Computed values

We ran r2SCAN+rVV10 on In2SiS3 (P-1) and found that its highest phonon frequency is 578 cm-1, its highest longitudinal phonon frequency at gamma is 578 cm-1, its mean phonon frequency is 195 cm-1, its Debye temperature of the mean phonon frequency is 374 K, its widest phonon gap is 87 cm-1 and its zero point energy is 36.2 meV/atom. We ran r2SCAN meta-GGA on La2NSeF (C2/m) and found that its highest phonon frequency is 551 cm-1, its highest longitudinal phonon frequency at gamma is 551 cm-1, its mean phonon frequency is 208 cm-1, its Debye temperature of the mean phonon frequency is 400 K, its widest phonon gap is 13 cm-1 and its zero point energy is 38.8 meV/atom. When tetragonal scheelite bismuth vanadate (I41/a) is calculated with r2SCAN meta-GGA, the highest phonon frequency is 887 cm-1, the highest longitudinal phonon frequency at gamma is 887 cm-1, the mean phonon frequency is 344 cm-1, the Debye temperature of the mean phonon frequency is 660 K, the widest phonon gap is 230 cm-1 and the zero point energy is 64.0 meV/atom. We ran r2SCAN+U on Ba3Fe3TaSi2O14 (P321) and found that its highest phonon frequency is 1017 cm-1, its highest longitudinal phonon frequency at gamma is 1005 cm-1, its mean phonon frequency is 375 cm-1, its Debye temperature of the mean phonon frequency is 719 K, its widest phonon gap is 111 cm-1 and its zero point energy is 69.7 meV/atom. When Rb4MgCdPb2 (C2/m) is calculated with r2SCAN meta-GGA (remark: may be too low, without LO-TO splitting), the highest phonon frequency is 275 cm-1. We ran r2SCAN+rVV10 on mixed-valence perovskite CsAuBr3 and found that its highest phonon frequency is 240 cm-1, its highest longitudinal phonon frequency at gamma is 240 cm-1, its mean phonon frequency is 88 cm-1, its Debye temperature of the mean phonon frequency is 168 K, its widest phonon gap is 28 cm-1 and its zero point energy is 16.3 meV/atom. We ran r2SCAN+rVV10 on γ-selenium dioxide (Pmc21) and found that its highest phonon frequency is 958 cm-1, its highest longitudinal phonon frequency at gamma is 958 cm-1, its mean phonon frequency is 363 cm-1, its Debye temperature of the mean phonon frequency is 696 K, its widest phonon gap is 136 cm-1 and its zero point energy is 67.4 meV/atom. We ran r2SCAN+U on MnVF4 (P21/c) and found that its highest phonon frequency is 524 cm-1, its highest longitudinal phonon frequency at gamma is 524 cm-1, its mean phonon frequency is 264 cm-1, its Debye temperature of the mean phonon frequency is 507 K, its widest phonon gap is 0 cm-1 and its zero point energy is 49.1 meV/atom. When CaLa2Se4 (I-42d) is calculated with r2SCAN+rVV10, the highest phonon frequency is 230 cm-1, the highest longitudinal phonon frequency at gamma is 230 cm-1, the mean phonon frequency is 127 cm-1, the Debye temperature of the mean phonon frequency is 244 K, the widest phonon gap is 0 cm-1 and the zero point energy is 23.7 meV/atom. We ran r2SCAN meta-GGA on CaZr4(PO4)6 (calcium zirconium phosphate) (R-3) and found that its highest phonon frequency is 1252 cm-1, its highest longitudinal phonon frequency at gamma is 1252 cm-1, its mean phonon frequency is 487 cm-1, its Debye temperature of the mean phonon frequency is 934 K, its widest phonon gap is 303 cm-1 and its zero point energy is 90.5 meV/atom. When CrZrSbO6 (P42nm) is calculated with r2SCAN+U, the highest phonon frequency is 793 cm-1, the mean phonon frequency is 395 cm-1, the Debye temperature of the mean phonon frequency is 757 K, the widest phonon gap is 29 cm-1, the zero point energy is 73.4 meV/atom and the isochoric specific heat at 298 K is 0.455 J/(g K). When MnRhTiS4 (Cm) is calculated with r2SCAN meta-GGA, the highest phonon frequency is 407 cm-1, the mean phonon frequency is 217 cm-1, the Debye temperature of the mean phonon frequency is 417 K, the widest phonon gap is 21 cm-1, the zero point energy is 40.4 meV/atom and the isochoric specific heat at 298 K is 0.472 J/(g K). When MnTa4S8 (P63/mmc) is calculated with r2SCAN meta-GGA, the highest phonon frequency is 393 cm-1, the mean phonon frequency is 244 cm-1, the Debye temperature of the mean phonon frequency is 468 K, the widest phonon gap is 81 cm-1, the zero point energy is 45.3 meV/atom and the isochoric specific heat at 298 K is 0.275 J/(g K). When MoMn2P12 (C2/c) is calculated with r2SCAN meta-GGA (remark: may be too low, without LO-TO splitting), the highest phonon frequency is 531 cm-1. When Tl2Hg2PdCl8 (C2/m) is calculated with r2SCAN+rVV10, the highest phonon frequency is 348 cm-1, the highest longitudinal phonon frequency at gamma is 347 cm-1, the mean phonon frequency is 130 cm-1, the Debye temperature of the mean phonon frequency is 250 K, the widest phonon gap is 70 cm-1 and the zero point energy is 24.2 meV/atom. We ran r2SCAN+U on CsFeMo2O8 (P-3) and found that its highest phonon frequency is 967 cm-1, its mean phonon frequency is 358 cm-1, its Debye temperature of the mean phonon frequency is 688 K, its widest phonon gap is 364 cm-1, its zero point energy is 66.7 meV/atom and its isochoric specific heat at 298 K is 0.447 J/(g K).